Computed values

| Formula | Space group | System | Method | Remark | Result | observed |
|---|---|---|---|---|---|---|
| monoclinic hafnium sulfide (HfS3) | P2_1/m, no. 11 | - | rVV10 | without LO-TO splitting | highest-frequency Γ mode without LO–TO splitting 491 cm⁻¹ | highest zone-centre phonon 525 cm⁻¹ (Bu diatomic S-S stretch, infrared transmission) |
| In4Al2NSb5 | Pm | - | PET-OMat-S (machine-learned potential) | - | volume 30.3 Å^3/atom | - |
| hexagonal AlAsC2Mo4 | P-6m2, no. 187 | - | GGA-PBEsol | - | D(E) averaged from about 0.2 eV below to about 0.2 eV above E_F 0.644 states/eV per atom; G_Hill 83.14 GPa; VRH-averaged elastic modulus E 220.3 GPa; elastic stiffness c11 327.4 GPa; elastic stiffness c12 100.7 GPa; elastic stiffness c13 172.2 GPa | - |
| BaCuZn3 | I4mm | - | PET-OMAD-S (machine-learned potential) | doubtful: it relaxed to a cell whose proportions differ from the given one's by over 8% | lowest zone-center optical phonon frequency (negative if imaginary) 63.92 cm⁻¹ | - |
| orthorhombic ordered Hf0.5Ti0.5Ge2 | Amm2, no. 38 | +1.2% biaxial strain in the (001) plane | GGA-PBEsol | - | D(E) averaged from about 0.2 eV below to about 0.2 eV above E_F 0.336 states/eV per atom; energy relative to the unstrained structure 3.623 meV/atom; avg. in-plane stress (+ = tension) 2.851 GPa | - |
| orthorhombic ordered Si0.5Ge0.5C | Ama2, no. 40 | - | AM05 | - | D(E) averaged from about 0.4 eV below to about 0.4 eV above E_F 0.293 states/eV per atom | - |
| L12 Pd3Sn | Pm-3m, no. 221 | +1.5% biaxial strain in the (111) plane, other dimensions held | r²SCAN | - | average nearest-neighbour interatomic distance 2.843 Å; shortest Sn–X distance (X in the first shell) 2.843 Å; longest Sn bond length in the first coordination shell 2.872 Å | - |
| Cs2Na2TiTe4 | C222 | - | GGA-PBEsol | doubtful | mean clamped-ion dielectric constant 4.736; mean long-wavelength refractive index 2.176 | - |
| rhombohedral AuBrCa2O2 | R-3m, no. 166 | - | GGA-PBEsol | without LO-TO splitting | highest-frequency Γ mode without LO–TO splitting 602 cm⁻¹ | - |
| tetragonal silver aluminum telluride (AgAlTe2) | P4_2/m, no. 84 | - | vdW-DF3-opt1 | without LO-TO splitting | highest-frequency Γ mode without LO–TO splitting 353 cm⁻¹ | - |
| tetragonal scandium copper rhodium silicide (ScCuRhSi2) | I-4m2, no. 119 | - | HSE | - | calculated band gap 0.00 eV | - |
| orthorhombic tantalum oxide (Ta2O5) | Cmmm, no. 65 | +2.4% biaxial strain in the (010) plane, other dimensions held | r²SCAN | - | energy relative to the unstrained structure 28.71 meV/atom; avg. in-plane stress (+ = tension) 13.12 GPa | - |
| rhombohedral ordered Cd0.25Zn0.75O | R3m, no. 160 | - | PET-MAD-S 1.6 (machine-learned potential) | without LO-TO splitting | highest-frequency Γ mode without LO–TO splitting 589 cm⁻¹ | - |
| monoclinic Pb2Se3Sn2Te | Cm, no. 8 | - | GGA-PBEsol | - | bulk modulus B 49 GPa | - |
| Os2O5 | C2/m | - | GGA-PBEsol | - | volume 12.9 Å^3/atom | - |
| InTaO4 | Cmmm | +1.5% biaxial strain in the (001) plane | r²SCAN | - | calculated band gap 2.89 eV | - |